DFT results

compound & space group & system & theory & remark & E$_{f}$ [eV] \\
\hline
Y$_{5}$SnTe$_{4}$ & I4/m, No. 87 & neutral H in an interstitial position, 30-atom cell, from the pure elements & r²SCAN & - & 0.25 \\
In8As3Sb5 & R3m & neutral In vacancy (site 6 of 8), 48-atom cell, from the pure elements & GGA-PBEsol & - & 1.97 \\
NaAuS$_{2}$O$_{8}$ & P2$_{1}$/c, No. 14 & neutral S self-interstitial, 48-atom cell, from the pure elements & r²SCAN & - & 1.83 \\
CuFeI$_{4}$ & C2, No. 5 & neutral I vacancy (site 2 of 2), 36-atom cell, from the pure elements & r²SCAN & doubtful: it includes the strain energy of another functional's geometry & 1.70 \\
Sc4CoPd2Zn & R-3m & neutral Pd vacancy, 32-atom cell, from the pure elements & r²SCAN+rVV10 & - & 2.23 \\
Cu3SbSe4 & P-43m & neutral Sb-on-Se antisite, 32-atom cell, from the pure elements & DFT-LDA & doubtful: it includes the strain energy of another functional's geometry & 0.88 \\
Ge$_{4}$Si$_{3}$ & I-4m2, No. 119 & neutral H in an interstitial position, 28-atom cell, Si-rich & rev-vdW-DF2 & doubtful: it includes the strain energy of another functional's geometry & 1.65 \\
MoRu4Co3 & Cmm2 & neutral Ru-on-Co antisite (site 2 of 2), 32-atom cell, from the pure elements & SevenNet-l3i5 (machine-learned potential) & - & -0.05 \\
TiNi$_{3}$Si$_{4}$ & Pm, No. 6 & neutral Si vacancy (site 2 of 4), 32-atom cell, from the pure elements & vdW-DF2 & doubtful: it includes the strain energy of another functional's geometry & -0.85 \\
Hf$_{2}$TaSe$_{3}$Te$_{3}$ & Cm, No. 8 & neutral Ta antisite on the Hf site (next to 2 Se and 4 Te), 27-atom cell, from the pure elements & r²SCAN & doubtful: it includes the strain energy of another functional's geometry & 1.88 \\
InGa$_{5}$AlAs$_{7}$ & R3m, No. 160 & neutral As vacancy (site 4 of 7), 42-atom cell, from the pure elements & r²SCAN+D3(BJ)-ATM & doubtful: it includes the strain energy of another functional's geometry & 3.66 \\
Ga$_{4}$B$_{2}$As$_{5}$Sb & P3m1, No. 156 & neutral B vacancy (site 1 of 2), 36-atom cell, from the pure elements & MACE-MPA-0 (machine-learned potential) & - & -0.05 \\
ordered In$_{0.6}$Al$_{0.4}$N & Imm2, No. 44 & neutral In vacancy (site 2 of 2), 30-atom cell, from the pure elements & PET-OMat-S (machine-learned potential) & - & 5.92 \\
TiPd$_{8}$ & I4/mmm, No. 139 & neutral Pd vacancy (next to 10 Pd and 2 Ti), 27-atom cell, Pd-rich & MACE-MPA-0 (machine-learned potential) & - & 1.40 \\
Cd$_{5}$ZnS$_{5}$Te & P3m1, No. 156 & neutral S vacancy (site 2 of 5), 36-atom cell, from the pure elements & MACE-MPA-0 (machine-learned potential) & - & 2.68 \\
Sr2Pd3InSn4 & P-4m2 & neutral Sn vacancy (site 3 of 3), 30-atom cell, from the pure elements & r²SCAN+D3(BJ) & - & 1.31 \\
Ta$_{2}$NbWCo$_{8}$ & P3m1, No. 156 & neutral Co vacancy (site 1 of 4), 36-atom cell, from the pure elements & PET-OMat-S (machine-learned potential) & - & 1.93 \\
Ti2PdCu2 & P4/nmm & neutral Ti vacancy (10-fold site), 40-atom cell, from the pure elements & PET-OMat-S (machine-learned potential) & - & 2.46 \\
Nb$_{2}$RhAl$_{3}$ & P6$_{3}$/mmc, No. 194 & neutral Nb vacancy, 36-atom cell, from the pure elements & GGA-PBEsol & - & 3.57 \\
Pt2S3 & R-3m & neutral S vacancy (site 2 of 3), 30-atom cell, S-rich & r²SCAN+D3(BJ)+SOC & doubtful: it includes the strain energy of another functional's geometry & 2.31 \\
InGaAl2S6 & C2/c & neutral S vacancy (next to 1 Al, 1 Ga and 1 In), 40-atom cell, from the pure elements & DFT-LDA & doubtful: it includes the strain energy of another functional's geometry & 2.14 \\
Ta2NbCN2 & Cm & neutral C vacancy (next to 6 Ta), 36-atom cell, from the pure elements & r²SCAN+SOC & doubtful: it includes the strain energy of another functional's geometry & 2.05 \\
NiAgCu$_{2}$ & I4/mmm, No. 139 & neutral Cu vacancy, 32-atom cell, from the pure elements & HSE & doubtful: it includes the strain energy of another functional's geometry & 1.02 \\
Na$_{2}$LaBiTe$_{4}$ & P2/m, No. 10 & neutral Na vacancy (site 2 of 2), 32-atom cell, from the pure elements & SevenNet-0 (machine-learned potential) & - & 1.88 \\